Calculated properties

Within HSE06, an O vacancy near the o-HfO₂(100)/a-SiO₂ interface (interface 1, 0.3 Å deep in orthorhombic HfO₂, 2 bonds to Hf and 1 to Si) (remark: one site in one model; this method missed its lab check) is found to have a vertical charge transition level (-1 → -2, at the charge--1 geometry) above the valence band edge of orthorhombic HfO₂ of 6.06 eV, a structural relaxation energy after vertical charging, q = -1 to q = -2 of 0.93 eV, a vertical charge transition level (-2 → -1, at the charge--2 geometry) above the valence band edge of orthorhombic HfO₂ of 4.13 eV, a structural relaxation energy after vertical charging, q = -2 to q = -1 of 1.00 eV and a ΔQ between the relaxed geometries of charge states -1 and -2 of 3.0 amu^½ Å. C diffusion along the Σ7 (0001) twist grain boundary in hcp Ru was studied in r2SCAN (remark: this method missed its lab check), where its Arrhenius activation energy for diffusion along [31̄2̄0], including any point-defect formation term equals 1.89 eV, its Arrhenius activation energy for diffusion along [1̄54̄0], including any point-defect formation term equals 1.89 eV, its activation energy in the easiest direction minus the bulk value equals 0.43 eV and its effective boundary activation energy with segregation, Qgb + E_seg, minus the bulk activation energy (lowest-Q direction) equals -0.92 eV. Within r2SCAN, an O atom (neighbours Zn at 1.94 Å (which has 4 O), Zn at 1.98 Å (4 O), Zn at 2.01 Å (4 O), Zn at 2.17 Å (5 O); 2.06 Å from the defect) at an O vacancy (charge +2; the missing O was bonded to 4 Zn; nearest metals Zn at 1.9 Å, Zn at 2.0 Å, Zn at 2.2 Å, Zn at 2.5 Å and Zn at 3.4 Å) in amorphous In-Ga-Zn-O (In:Ga:Zn = 1:1:4) (remark: such values missed their lab check; a learned potential made the glass; includes a lasting rearrangement of the glass; the sign means little, as η is near 1) is found to have an electric quadrupole coupling constant C_Q of the O-17 nucleus of -2.90 MHz and an asymmetry ηQ of the quadrupole coupling tensor of 1. Within r2SCAN, an O atom (bonded to 2 In and 1 Ga; 3.89 Å from the defect) at an O vacancy with two H 3.5 and 4.1 Å away (charge 0; as two H on metals; the missing O was bonded to 1 In and 2 Ga; the metals nearest to the vacant site are Ga at 2.0 Å, In at 2.0 Å, Ga at 2.3 Å, In at 3.0 Å and In at 3.5 Å) in amorphous In-Ga-O with In:Ga = 1:2 (remark: such values missed their lab check; a learned potential made the glass) is found to have an electric quadrupole coupling constant C_Q of the O-17 nucleus of 5.72 MHz and an asymmetry ηQ of the quadrupole coupling tensor of 0.55. Within DLPNO-CCSD(T)/CBS//B3LYP-D4 plus ωB97M-V/SMD solvation, the aqueous oxidation of the Si-Si bond of SiF3-SiH3 (a cluster model of silicon) by H2O2 with F⁻ (3 further explicit waters, etchant at 1 mol/L, its parts already together, multistep oxidation) (remark: this method missed its lab check) is found to have a largest free energy barrier at 25 °C measured from the reactants or any preceding minimum of 68.1 kJ/mol and a log10 of the Eyring rate constant per bond (s⁻¹) at 25 °C and 1 M preassociated etchant of 0.9. Within r2SCAN-D4/SMD//B3LYP-D4, Si-C bond oxidation of the low-k SiCOH model cluster Si(OSiH₃)₂(OH)-CH₃ by aqueous H₂O₂/F⁻ (nonconcerted oxidation, 3 additional explicit H₂O, 1 M preformed etchant complex) (remark: this method missed its lab check; the change with temperature is unreliable) is found to have a log10 of the Eyring rate constant per bond (s⁻¹) at 80 °C and 1 M preassociated etchant of -4.8. The carbon-hydrogen pair (C_O–Hᵢ) in HfO₂ (Pca2₁, no. 29) (charge 0, spin 1/2, on the O site with 3 Hf at a mean 2.10 Å, about C1 symmetry, nucleus: O with 3 Hf at 2.03 to 2.18 Å, 2.78 Å from the atom with the most spin) was studied in PBEsol on HSE06 geometries (remark: this charge is never the stable one; the electron may be partly the host's own), where its ¹⁷O hyperfine coupling (Axx + Ayy + Azz)/3 equals -8.60 MHz, its axial component of the ¹⁷O hyperfine tensor, (A∥ − A_iso)/2 equals -7.16 MHz, its e²qQ/h for ¹⁷O equals 1.22 MHz and its net unpaired spin inside the atomic Voronoi polyhedron equals 0.049 electrons. A palladium dopant on a gallium site (Pd_Ga) in β-Ga₂O₃ (charge 0, spin 1/2, on the Ga site with 6 O at a mean 2.00 Å, about C1 symmetry, nucleus: O with 2 Ga at 1.84 to 1.95 Å and 1 Pd at 2.02 Å, 2.02 Å from the atom with the most spin) was studied in DD-PBE0 on HSE06 geometries, where its ¹⁷O hyperfine coupling (Axx + Ayy + Azz)/3 equals -22.5 MHz, its axial component of the ¹⁷O hyperfine tensor, (A∥ − A_iso)/2 equals -5.39 MHz, its e²qQ/h for ¹⁷O equals 6.74 MHz and its net unpaired spin inside the atomic Voronoi polyhedron equals 0.028 electrons. Within DD-PBE0 on HSE06 geometries, the magnesium-magnesium pair (Mg_B–Mg_B) in hexagonal BN (at the measured lattice, charge -1, spin 1/2, about C1 symmetry, nucleus: N with 2 B at 1.40 to 1.41 Å and 1 Mg at 1.97 Å, 2.66 Å from the atom with the most spin) (remark: this charge is never the stable one) is found to have a ¹⁴N isotropic hyperfine coupling constant of 16.9 MHz, an axial part b of the ¹⁴N hyperfine interaction (A∥ = a_iso + 2b) of 3.92 MHz, a ¹⁴N nuclear quadrupole coupling constant of -2.38 MHz and a net unpaired spin inside the atomic Voronoi polyhedron of 0.069 electrons. Within HSE06, a platinum dopant on a titanium site (Pt_Ti) in tetragonal TiSrO₃ (I4/mcm, no. 140) (charge +1, spin 1/2, about C1 symmetry, nucleus: Sr with 12 O at 2.64 to 2.86 Å, 3.38 Å from the atom with the most spin) (remark: some of the distortion may be the host's own) is found to have a CQ(⁸⁷Sr) of 8.39 MHz, an asymmetry of the EFG tensor of 0.84, a net unpaired spin inside the atomic Voronoi polyhedron of 0.001 electrons and a spin-up minus spin-down p occupation in the atom's PAW sphere of 0.001 electrons. A Ga atom (with a share of the trapped electrons; neighbours O at 1.91, 1.92 and 1.99 Å; nearest metal Zn at 2.53 Å; 1.58 Å from the defect) at an O vacancy with one H 2.5 Å away (charge -1; as H on metal; the missing O was bonded to 1 Ga and 2 Zn; the metals nearest to the vacant site are Ga at 1.6 Å, Zn at 1.7 Å, Zn at 2.2 Å, Ga at 2.9 Å and Ga at 3.3 Å) in amorphous Ga-Zn-O with Ga:Zn = 1:1 was studied in r2SCAN (remark: not checked against measurements; a learned potential made the glass; metals trap two of the electrons; without the cell's charged background, about 0.2 eV higher per unit of positive charge; with the core hole its sign may differ), where its initial-state gallium 1s core-electron binding energy minus its mean value in the film without defects equals 0.12 eV and its initial-state gallium 1s core-electron binding energy minus that of the same atom without the defect equals 0.17 eV. Within r2SCAN, an O atom (bonded to 1 In, 1 Ga and 2 Zn; 2.92 Å from the defect) at an O vacancy with one H 4.2 Å away (charge -1; as H on metal; the missing O was bonded to 2 In, 1 Ga and 1 Zn; the metals nearest to the vacant site are In at 1.6 Å, In at 2.0 Å, Zn at 2.2 Å, Ga at 3.3 Å and Ga at 3.4 Å) in amorphous form of InGaZnO₄ (remark: not checked against measurements; a learned potential made the glass; metals trap two of the electrons, and in HSE06 such forms are almost never as stable as charge +1; without the cell's charged background, about 0.2 eV higher per unit of positive charge; with the core hole its sign may differ) is found to have an initial-state oxygen 1s core-electron binding energy minus its mean value in the film without defects of -0.04 eV and an initial-state oxygen 1s core-electron binding energy minus that of the same atom without the defect of -0.09 eV. Co(CH₂CHCH₂)(CO)₃* → Co(CH₂CHCH)(CO)₃* + H* on Co/Si-terminated CoSi(100) with 15.4 H per nm² already adsorbed (surface cell area 1.56 nm²) was studied in RPBE//rev-vdW-DF2, where its ETS − E(gas-phase reactant) equals 1.83 eV and its ETS(covered) − ETS(clean), both relative to the gas phase equals 1.72 eV. Ru/Au(111) (single adatom, 1.5% biaxial tensile strain) was studied in transition-state theory on r2SCAN+rVV10 (remark: not checked against measurements; only a scale, as the barrier is under 3 kT), where its jump rate per path along the easiest diffusion direction at 250 °C equals 2.5e+11 s⁻¹ and its jump rate per path along the easiest diffusion direction at 400 °C equals 4.2e+11 s⁻¹. The lanthanum-vacancy pair (La_Zr–Vac_O) in monoclinic ZrO₂ (charge -1, on the O site with 3 Zr at 2.05 to 2.16 Å, atom: O with 2 Zr at 1.99 to 2.10 Å and 1 La at 2.25 Å, 2.3 Å from the defect) was studied in r2SCAN (remark: the vacancy's electrons may be shared out unevenly), where its ground-state partial charge on oxygen from Bader analysis equals -1.29 e and its shift in the QTAIM atomic charge of O from its value in the defect-free crystal equals 0.01 e. An In atom (bonded to 6 O; 3.61 Å from the defect) at interstitial H (charge -1; as H on metal; nearest metals Ga at 1.8 Å, In at 1.9 Å, In at 3.0 Å, In at 3.6 Å and In at 3.7 Å) in amorphous In-Ga-O with In:Ga = 1:1 was studied in r2SCAN (remark: not checked against measurements; a learned potential made the glass; usually not the lowest form at this charge; includes a lasting rearrangement of the glass; without the cell's charged background, about 0.2 eV higher per unit of positive charge; with the core hole its sign may differ), where its initial-state indium 1s core-electron binding energy minus its mean value in the film without defects equals 0.07 eV and its initial-state indium 1s core-electron binding energy minus that of the same atom without the defect equals 0.02 eV. Within r2SCAN, C_Si substitutional defect at the coincidence-site interface of tetragonal-phase MoSi₂(110) and N-terminated WC-structured TaN(0001) (solute coverage 1 atom per 0.71 nm², 4:9 coincidence cell, 0.1° rotation, TaN strained 2.8% and 2.5%) (remark: not checked against measurements; an idealized interface, with no sites tried inside the TaN) is found to have a segregation energy at the most stable site, relative to a substitutional site in bulk MoSi₂ (negative = favorable segregation) of -1.85 eV. Within r2SCAN+rVV10, a scandium dopant on a lead site (Sc_Pb) in galena (PbS) (Fm3̄m, no. 225) is found to have a Bader charge on Sc for defect charge state q = +1 of 1.88 e. Within r2SCAN, a Ga atom (bonded to 4 O; 3.62 Å from the defect) at an O vacancy (charge 0; the missing O was bonded to 2 In, 1 Ga and 1 Zn; nearest metals Zn at 1.6 Å, Ga at 1.7 Å, In at 2.4 Å, In at 2.6 Å and In at 3.5 Å) in amorphous In-Ga-Zn oxide (In:Ga:Zn = 2:3:1) (remark: such values missed their lab check; a learned potential made the glass) is found to have a gallium-71 quadrupolar coupling C_Q of -7.5 MHz and an asymmetry ηQ of the quadrupole coupling tensor of 0.67. The fluorine-vacancy pair (F_O–Vac_O) in ZrSiO₄ (I4₁/amd, no. 141) (charge -1, atom: Zr with 6 O at 2.12 to 2.30 Å and 1 F at 2.28 Å, 2.3 Å from the defect) was studied in r2SCAN ΔSCF (remark: such values missed their lab check, which had only other elements; less sure, as charge may have moved towards the hole), where its Zr 3d BE shift vs. pristine crystal equals -1.60 eV and its final-state contribution to the Zr 3d core-level shift relative to the perfect crystal equals -0.84 eV. The band of the antisymmetric Ir-O stretch of O bonded to two Ir and Ru (one mode per cell) at the reacting site after the step RuCp2 → Ru(C5H5)* + C5H5* on Ir(111), with a quarter layer of O in fcc hollows (2×2) (1.0 nm² cell) was studied in r2SCAN+rVV10 (remark: such values missed their lab check in r2SCAN+rVV10; the product may have lower forms), where its ω_harm equals 306 1/cm and its ν̃_harm with H replaced by ²H equals 304 1/cm. The etch step *AlF + *N + HF(g) + H2O(g) → *AlF-F + *N-H + H2O(g) (HF splitting its H-F bond over AlF and N, with H2O as the proton's relay) on AlN(0001), with three F for every four top Al atoms (at a site with one N that starts bonded to Al at 1.91, Al at 1.93, Al at 1.94 and Al at 1.95 Å, 1.00 nm² cell) was studied in rev-vdW-DF2//r2SCAN+rVV10 (remark: not checked against measurements; other bonds change too; the polar slab has an unscreened field), where its ΔE_rxn (separated reactants → separated products, best site found) equals -1.22 eV. C on O's site next to Sc on Hf's site in HfZrO4 (Pc) (polar orthorhombic phase, Hf and Zr in alternate (001) planes, charge +2, spin 1/2, on the O site with 1 Hf and 2 Zr at a mean 2.11 Å, about C1 symmetry) was studied in PBEsol on HSE06 geometries, where its total carbon spin population equals 0.48 electrons, its total hafnium spin population equals 0.01 electrons, its total oxygen spin population equals 0.29 electrons, its total scandium spin population equals 0.09 electrons and its total zirconium spin population equals 0.14 electrons. Co(PF3)3 adsorbed on Co(0001) was studied in rev-vdW-DF2 (remark: this method missed its lab check; a bond is so stretched that an adsorbate may be little more than its pieces; a ligand is bound by another atom than usual; some starts fell apart, so it may be short-lived), where its energy of formation from Co(s), HF(g), PH₃(g) and H₂(g) equals -7.27 eV. The band of the Si-O stretch of OH bonded to Si (mixed with the motion of the slab's own bonds; the lower in wavenumber of 2 such; 2 modes per cell) at the reacting site after the step O-H* + SiMe3(NEt2) → O-SiMe2(NEt2)* + CH4 on α-cristobalite SiO2(101) with 4.9 single silanols per nm² (1.6 nm² cell) was studied in PBEsol (remark: not checked against measurements; the product may have lower forms), where its IR intensity per cell with the field normal to the surface equals 100 km/mol. An O atom (of a hydroxyl; neighbours Zn at 2.02 Å (which has 4 O), In at 2.12 Å (5 O); H at 0.978 Å; 0.98 Å from the defect) at interstitial H (charge +1; as a hydroxyl; nearest metals Zn at 2.4 Å, In at 2.4 Å, Zn at 2.6 Å, Ga at 2.7 Å and Zn at 2.9 Å) in amorphous In-Ga-Zn-O (In:Ga:Zn = 2:2:1) was studied in LAK with a full core hole on r2SCAN geometries (remark: such values missed their lab check; a learned potential made the glass), where its change in oxygen K-edge X-ray absorption onset energy from that of the same atom without the defect equals 2.22 eV and its change in oxygen K-edge X-ray absorption centroid energy from that of the same atom without the defect equals 0.86 eV. aqueous-phase rupture of the Sn–N linkage in Sn(OH)₃-NHSn(OH)₃, a molecular model of surface-oxidised tin nitride, by H₂O₂ whose O–O bond stays unbroken (with 3 more explicit water molecules and 1 mol dm⁻³ etchant, entering group attaches to the metal first, not the most favourable route found) was studied in ωB97M-V/C-PCM//B3LYP-D4 (remark: this method missed its lab check; rough, as a constrained structure stands in for a saddle; the metal has fewer neighbors than in many solids, so may react far more easily than its film; the metal may hold too few waters; ωB97M-V's barriers on metals are below measured ones; forms with a further bridge, which can be much lower, were left out), where its largest free energy barrier at 25 °C measured from the reactants or any preceding minimum equals 68.2 kJ/mol. The band of the Mg-N stretch of N bonded to two C and Mg (mixed with the skeletal bend at N bonded to two C and Mg; motion of the slab's own bonds; one mode per cell) at the reacting site after the step SiMe3(NMe2) → SiMe3* + NMe2* on bare MgO(100) (1.4 nm² cell) was studied in HSE06-D3(BJ) (remark: not checked against measurements; the product may have lower forms; less sure, as it couples to atoms that were held), where its IR intensity per cell with the field normal to the surface equals 48 km/mol. Within ωB97X-D3(BJ), the gas-phase reaction MoO2(acac)2 + C6H5OH → MoO(OC6H5)(acac)2(OH) (second reactant: a molecular model of a phenolic hydroxyl; surface modeled: an oxidised carbon mask, or a resist; acac: acetylacetonate) is found to have a Mo partial charge in the first reactant (Hirshfeld scheme) of 0.93 e, a length of the reacting H–O bond in the second reactant of 0.96 Å and a MBO of the reacting H–O bond in reactant 2 of 0.96. Within r2SCAN, defect complex V_In + 2 H near the heterointerface of an amorphous HfO₂ film on amorphous In₂O₃ (0.8 angstroms inside the In₂O₃ (amorphous) from interface 1) (remark: one site in one model; not checked against measurements) is found to have an EB (positive = exothermic binding) from 2 atomic H, same charge -1 on both sides of the reaction of 9.44 eV, an Eb relative to 2 free H atoms (positive if bound), EF at midgap of a-In₂O₃ of 9.36 eV and a total detachment energy of 2 H to free atoms, Fermi level at the conduction band edge of amorphous In₂O₃ of 8.36 eV. Within HSE06 ΔSCF on r2SCAN+rVV10 geometries, a surface Si atom (bonded to Si and 2 Ge, and to C of the adsorbate; 2.0 Å below the adsorbate-free surface's top heavy atom) beside reacted MgCp2 (turned into C10H10ClMg (with Cl from the slab, on Cl and Si)) on (100)-oriented Si₀.₅Ge₀.₅ in the 2×1 dimer reconstruction with one chemisorbed Cl at every dimer atom (at a coverage of 0.82/nm²) (remark: its lab check passed, but had no case like this; one random arrangement of the alloy; other products may be lower) is found to have an EB(Si 2p3/2) (adsorbate-free surface E_vac = 0, calibrated to one experimental line) of 105.64 eV and a Si 2p3/2 relative binding energy (substrate line set to zero) of 0.20 eV. rutile-phase TiO₂ containing 1 Zn and 1 W in place of Ti atoms per 16 formula units (minimum-energy configuration among those tried, full stress relaxation, space group 42, ideal-rutile a ≤ b) was studied in LDA (remark: the same calculation in r2SCAN+rVV10 missed its lab check; undoped rutile TiO2 comes out much too soft), where its soft phonon frequency for polarization along a equals 60 1/cm, its b-axis soft-mode frequency equals 60 1/cm, its soft TO mode frequency for E ∥ c equals 69 1/cm, its soft-mode share of the a-axis lattice permittivity equals 0.17, its proportion of the ionic dielectric response along b arising from the soft phonon equals 0.17 and its fraction of the c-axis ionic permittivity due to the soft mode equals 0.34.